First-principles data

transition-state theory on rev-vdW-DF2//r2SCAN+rVV10 predicts that the reaction C4H11O3Si* + H2O → Si(nBu)(OH)3 + OH* at a full inhibitor layer of butyltrihydroxysilane (bound by Si(nBu)(OH)3 → SiC4H11O3* + ½ H2; 5.4 per nm²) on clean (111) surface of copper (surface cell area 1.48 nm², p = 10 Pa) (remark: r2SCAN+rVV10 missed its lab check on layers' densities and losses; a higher saddle may lie on the way; a lower path may exist) has a log10 of the backward rate constant (s⁻¹) at 250 °C of 12.9 and a log10 of the reactive sticking probability at 250 °C of -8.2.
transition-state theory on r2SCAN+rVV10 predicts that the reaction C2H5O* → C2H5* + O* at a full inhibitor layer of ethanol (bound by EtOH → C2H5O* + ½ H2; 6.7 per nm²) on clean TiN(100) surface (A = 1.78 nm² per cell) (remark: this method missed its lab check on layers' densities and losses; the products may lie far above their lowest places; with estimated vibrations) has a log10 of the backward rate constant (s⁻¹) at 250 °C of 0.9.